Simulation summary

With PBEsol, we obtain for La$_2$O$_5$Sr$_3$Te (space group P4/mmm) an extinction coefficient at 193 nm of 1.409.
With PBEsol, we obtain for CaAg2Se2 (space group I4/mmm) an extinction coefficient at 193 nm of 1.944.